Calculated properties

formula; symmetry; system; functional; remark; result; expt.
ZnSiO3; R3c; -; GGA-PBEsol; -; formation energy -2.18 eV/atom; ZnSiO3 (phase not stated): formation enthalpy -294.6 kcal/mol, or -2.555 eV/atom (298 K)
Ga3Al2N2Sb3(010) slab; Cm, monoclinic; 3.8 Å thick film; HSE; -; computed band gap 2.25 eV; -
SrPt2InSb(010) slab; P2_1/m, monoclinic; 9.0 Å thick film; TM; -; computed band gap 0.00 eV; -
HfIrGe; Pnma, orthorhombic; -; PET-OMAD-S (machine-learned potential); -; volume 16.2 Å³/atom; -
Mg3PdAl3Ge2; P-62m, hexagonal; -; r2SCAN+rVV10; doubtful: it includes the strain energy of another functional's geometry; formation energy -0.38 eV/atom; -
Hf2TaSe6; R-3, rhombohedral; -; r2SCAN+D3(BJ); -; formation energy -1.31 eV/atom; -
SnGe3C6; R3m; -; rVV10; -; density of states within about 0.4 eV of the Fermi level 0.174 states/eV per atom; -
TaSn2; I4/mcm, tetragonal; -; DFT-LDA; -; density of states within about 0.4 eV of the Fermi level 0.582 states/eV per atom; -
ordered Cd0.25Zn0.75Se0.5Te0.5; P3m1, trigonal; substitutional mercury impurity at the cadmium site (Hg_Cd), 1/4 substitution; WC; -; computed gap between filled and empty levels 0.000 eV; -
CoAlF6(10-10) slab; R-3, rhombohedral; 4.3 Å thick film; HSEsol; doubtful: the cells may differ in a second way, such as a distortion that only some of them made, so their differences needn't come from the stated change; computed band gap 3.43 eV; -
OsOF3; Cmcm, orthorhombic; freestanding sheet, 2-layer-thick film; optPBE-vdW; -; work function 7.90 eV; -
Ga5AlN3As3; P31m, trigonal; -; r²SCAN; -; density of states within about 0.4 eV of the Fermi level 0.108 states/eV per atom; -